optB88-vdW//rev-vdW-DF2 gives the reaction COH* → CO* + H* on Si-terminated CoSi2(111) (remark: not checked against measurements) a reaction energy relative to isolated adsorbed species, without coadsorbate interactions of -1.37 eV.